Compound	Theory	First product's Hirshfeld charge on gallium [e]	Length of the new carbon–hydrogen bond in the second reaction product [Å]	Second-product Mayer bond order for the newly created C–H bond	Hirshfeld charge on C in the second product [e]
bimolecular gas-phase abstraction step CF₃ + Ga(C₂H₅)₃ → CHF₃ + Ga(C₂H₄)(C₂H₅)₂	ωB97X-D3(BJ)	0.42	1.10	0.99	0.21